{"formula": "In2PdRh", "sg": "Fm-3m", "xc": "r2SCAN-L", "electronic density of states near the Fermi level (within about 0.2 eV) [states/eV per atom]": 0.527, "mean carrier speed at the Fermi energy [10⁵ m/s]": 6.622, "energy relative to the P4/mmm (form 1) phase [meV atom⁻¹]": 3.70}